Ru(0001): RuO(acac)* -> RuO* + acac*, acac: acetylacetonate | rev-vdW-DF2 (remark: close to its periodic image, so may depend on the cell's size; the barrier may be too low, as DFT didn't follow the whole path) | Ru-O bond length in the transition state (breaking bond) 2.81 Å | ν_imag of the transition state (magnitude, slab frozen) 45 cm-1 | net adsorbate charge at the transition state from Bader analysis -1.19 e | ZPVE correction to the forward barrier height -0.05 eV